Computed values

rhombohedral ordered AlSb0.5P0.5 (R3m, #160)
functional: PBE+D2
remark: doubtful: it includes the strain energy of another functional's geometry
heat of formation: -0.29 eV atom⁻¹

rhombohedral BiInAsSb (R3m, #160)
functional: PET-OMat-S (machine-learned potential)
heat of formation: 0.10 eV atom⁻¹